Calculated properties

We ran a mean-field microkinetic model on r2SCAN+rVV10//rev-vdW-DF2 (worse than guessing on published processes) on thermal ALD of Ru on Ru(10-11) from Ru(C6H6)(chd), then O3 (doses: 10 Pa for 2 s then 100 Pa for 10 s, with 5 s purges, chd: 1,3-cyclohexadiene) (remark: this model missed its lab check; the model has no sink for the precursor's carbon, so any that stays limits growth; no sign that the precursor is stable; saturation is unsure, as dense layers rebuild the surface) and found that its highest temperature of the ALD window (scanned from 50 to 400 °C) is 400 °C.